Calculated properties

With HSE06 hybrid DFT, we obtain for an O vacancy with added 2 H near the interface of amorphous HfO2 on amorphous SiO2 (2.0 Å into the amorphous HfO2 from interface 1) (remark: one site in one model; not checked against measurements) a total energy gain from adding 2 free H atoms, charge state 0 throughout of 5.35 eV and an E$_{b}$ relative to 2 free H atoms (positive if bound), E$_{F}$ at the CBM of a-HfO$_{2}$ of 3.73 eV.
Calculations on a Ga vacancy holding 2 added H near the Al$_{2}$O$_{3}$-on-GaN(0001) interface (0.8 Å into the GaN from interface 1, the Ga face, (0001), of GaN against Al2O3) with HSE06 hybrid DFT (remark: one site in one model; the defect moves or rebonds away from this site; includes a wider rearrangement of the stack; a broken-symmetry spin state; not checked against measurements) yield a total energy gain from adding 2 free H atoms, charge state +1 throughout of 8.00 eV.